Simulation summary

* Mg2Hg2Zn3CuS8 (Pm, No. 6): r2SCAN R(589 nm) 15.87 %, index of refraction at 589 nm 2.301, optical constant k at λ = 589 nm 0.209, index of refraction at 193 nm 2.583, optical constant k at λ = 193 nm 1.361
* Cu6CoNi (P-6m2): PBEsol R(589 nm) 66.33 %, index of refraction at 589 nm 2.153, optical constant k at λ = 589 nm 3.955, index of refraction at 193 nm 1.061, optical constant k at λ = 193 nm 1.774
* Mg3YTe4 (Cmmm), +1% biaxial strain in the (001) plane: PBEsol R(589 nm) 25.91 %, index of refraction at 589 nm 3.049, optical constant k at λ = 589 nm 0.255, index of refraction at 193 nm 1.172, optical constant k at λ = 193 nm 2.213
* LaBiS (P4/nmm, No. 129): r2SCAN (remark: doubtful) R(589 nm) 36.77 %, index of refraction at 589 nm 1.843, optical constant k at λ = 589 nm 1.891
* As2SSe2 (C2/m, No. 12), at 1 gigapascals: r2SCAN+D4 R(589 nm) 47.38 %, index of refraction at 589 nm 4.714, optical constant k at λ = 589 nm 1.785, index of refraction at 193 nm 1.254, optical constant k at λ = 193 nm 2.062 [experimental value: As2SSe2 (amorphous) at ambient pressure: refractive index 2.7 (at 1550 nm)]
* In3B2P5 (P4/mmm, No. 123): PBEsol R(589 nm) 78.76 %, index of refraction at 589 nm 2.538, optical constant k at λ = 589 nm 5.940, index of refraction at 193 nm 0.577, optical constant k at λ = 193 nm 2.250
* Pd2CuIn (P4/mmm, No. 123): PBEsol R(589 nm) 61.15 %, index of refraction at 589 nm 2.266, optical constant k at λ = 589 nm 3.559, index of refraction at 193 nm 1.435, optical constant k at λ = 193 nm 1.618
* NiCuAl4 (P3m1, No. 156): r2SCAN R(589 nm) 73.08 %, index of refraction at 589 nm 2.487, optical constant k at λ = 589 nm 4.980, index of refraction at 193 nm 0.644, optical constant k at λ = 193 nm 2.281
* Ni3Tl2Se2 (R-3m, No. 166): PBEsol R(589 nm) 46.30 %, index of refraction at 589 nm 3.228, optical constant k at λ = 589 nm 2.483, index of refraction at 193 nm 1.286, optical constant k at λ = 193 nm 2.241
* PdO2F5 (P1, No. 1): rMS-RPBEl R(589 nm) 17.28 %, index of refraction at 589 nm 1.936, optical constant k at λ = 589 nm 0.862, index of refraction at 193 nm 0.326, optical constant k at λ = 193 nm 1.564
* Sc2MnTeO8 (Cmmm, No. 65), nonmagnetic calculation: r2SCAN+rVV10 R(589 nm) 30.10 %, index of refraction at 589 nm 2.895, optical constant k at λ = 589 nm 1.182, index of refraction at 193 nm 2.416, optical constant k at λ = 193 nm 1.135
* Al4GaN4As (I-4m2, No. 119), uniaxial strain ∥ [001]: +3%: r2SCAN (remark: doubtful) R(589 nm) 6.161 %, index of refraction at 589 nm 1.617
* Ni2CuIn (P4/mmm, No. 123): PBEsol R(589 nm) 54.50 %, index of refraction at 589 nm 2.294, optical constant k at λ = 589 nm 3.052, index of refraction at 193 nm 1.362, optical constant k at λ = 193 nm 2.005
* TaFeGa5 (P4/mmm, No. 123): optPBE-vdW R(589 nm) 52.67 %, index of refraction at 589 nm 3.333, optical constant k at λ = 589 nm 3.065, index of refraction at 193 nm 1.185, optical constant k at λ = 193 nm 3.029
* MnTl12 (Im-3, No. 204): r2SCAN R(589 nm) 78.63 %, index of refraction at 589 nm 1.724, optical constant k at λ = 589 nm 4.986, index of refraction at 193 nm 0.590, optical constant k at λ = 193 nm 1.639
* AuGeSb (F-43m, No. 216), uniaxial strain ∥ [110]: +2%: r2SCAN R(589 nm) 66.40 %, index of refraction at 589 nm 2.893, optical constant k at λ = 589 nm 4.392, index of refraction at 193 nm 0.922, optical constant k at λ = 193 nm 2.222
* kesterite CdCu2GeSe4 (I-4), on the lattice of MgCu2GeSe4: SOGGA R(589 nm) 26.59 %, index of refraction at 589 nm 2.877, optical constant k at λ = 589 nm 0.803, index of refraction at 193 nm 1.957, optical constant k at λ = 193 nm 2.064
* Ag2WBr6 (R-3, No. 148): r2SCAN-L R(589 nm) 17.85 %, index of refraction at 589 nm 2.131, optical constant k at λ = 589 nm 0.757, index of refraction at 193 nm 2.261, optical constant k at λ = 193 nm 0.901
* Ta3WCN2 (Imm2): r2SCAN R(589 nm) 55.94 %, index of refraction at 589 nm 3.909, index of refraction at 193 nm 2.107
* ReNiZn4Cd2 (P4/mmm, No. 123): PBEsol R(589 nm) 44.49 %, index of refraction at 589 nm 3.311, optical constant k at λ = 589 nm 2.296, index of refraction at 193 nm 0.943, optical constant k at λ = 193 nm 2.366
* stannite Cu2HgSnSe4 (I-42m, No. 121), (001) plane strained biaxially by +2.4%, remaining dimensions unchanged: PBEsol R(589 nm) 31.08 %, index of refraction at 589 nm 2.882, optical constant k at λ = 589 nm 1.287, index of refraction at 193 nm 1.768, optical constant k at λ = 193 nm 1.994
* In2AlP3 (C2/m, No. 12): PBEsol R(589 nm) 57.08 %, index of refraction at 589 nm 4.403, optical constant k at λ = 589 nm 3.441, index of refraction at 193 nm 0.869, optical constant k at λ = 193 nm 2.553
* B2 ScRh: PBEsol R(589 nm) 51.04 %, optical constant k at λ = 589 nm 2.614, index of refraction at 193 nm 0.916
* TaMoN (P4/nmm, No. 129), uniaxial strain ∥ [001]: -2%: PBEsol R(589 nm) 45.17 %, index of refraction at 589 nm 3.637, optical constant k at λ = 589 nm 2.243, index of refraction at 193 nm 1.478, optical constant k at λ = 193 nm 2.427
* Li3CeSb2 (P-3m1, No. 164), shear strain of +3.6% between the [11-20] and [1-100] directions: PBEsol R(589 nm) 44.28 %, index of refraction at 589 nm 3.550, optical constant k at λ = 589 nm 2.187, index of refraction at 193 nm 0.908, optical constant k at λ = 193 nm 2.253
* NbCo2Si (Fm-3m, No. 225): PBEsol R(589 nm) 53.55 %, optical constant k at λ = 589 nm 2.631, index of refraction at 193 nm 1.742, optical constant k at λ = 193 nm 2.457
* LiIrSn2 (Cmcm, No. 63): r2SCAN R(589 nm) 49.60 %, index of refraction at 589 nm 2.296, optical constant k at λ = 589 nm 2.713, index of refraction at 193 nm 1.593, optical constant k at λ = 193 nm 2.026
* Ca2AlGaN2 (P4mm, No. 99): PBEsol R(589 nm) 29.16 %, index of refraction at 589 nm 2.595, optical constant k at λ = 589 nm 1.315, index of refraction at 193 nm 1.324, optical constant k at λ = 193 nm 1.556
* graphite (C) (P6_3/mmc, No. 194), uniaxial strain ∥ [1-100]: +1.5%: rVV10 R(589 nm) 27.68 %, index of refraction at 589 nm 2.538, optical constant k at λ = 589 nm 1.233, index of refraction at 193 nm 0.978, optical constant k at λ = 193 nm 0.361 [experimental value: unstrained C (graphite, P63/mmc): refractive index 2.5 (at 589 nm)]
* RbFeO6I (P312, No. 149), at 5 gigapascals: r2SCAN (remark: doubtful: two programs disagree under PBEsol) R(589 nm) 16.19 %, optical constant k at λ = 589 nm 0.001, index of refraction at 193 nm 1.447, optical constant k at λ = 193 nm 0.832
* MnCoS2 (P-4m2): rev-vdW-DF2 R(589 nm) 50.44 %, index of refraction at 589 nm 3.172, optical constant k at λ = 589 nm 2.863, index of refraction at 193 nm 1.773, optical constant k at λ = 193 nm 1.788
* In2GaTe2S (P4mm, No. 99), at 2 gigapascals: r2SCAN+D3(BJ) R(589 nm) 33.87 %, index of refraction at 589 nm 2.795, optical constant k at λ = 589 nm 1.583, index of refraction at 193 nm 1.234, optical constant k at λ = 193 nm 2.214